First-principles data

Crystal  Case  Theory  Remark  Stable charge with the Fermi level at the VBM of orthorhombic HfO2 [e]  Stable charge with the Fermi level at the CBM of orthorhombic HfO2 [e]
oxygen at an interstitial site near the junction of orthorhombic-phase HfO₂(100) and amorphous SiO₂  0.1 Å into the orthorhombic HfO2 from interface 1, bonded to 4 Hf at charge +1, bonded to 3 Hf at charge -2  HISS  one site in one model; shallow levels aren't counted; the defect moves or rebonds away from this site; its depth differs with its charge  1  -2